DFT results

1. WSe2 multilayer of 6 layers stacked AbA CaC AbA BcB AbA BcB, bottom-up stacking notation, uppercase anions: optB86b-vdW (remark: not checked against measurements; sensitive to the choice of valence shells) layer-layer binding energy per vdW interface 24.84 meV/Å^2